DFT results

- WNbRuCu (P2/m, monoclinic): r2SCAN average distance from the W site to its 12 nearest neighbors 2.751 Å
- Ti₃WAl₄ (C2, monoclinic): r2SCAN average distance from the W site to its 12 nearest neighbors 2.830 Å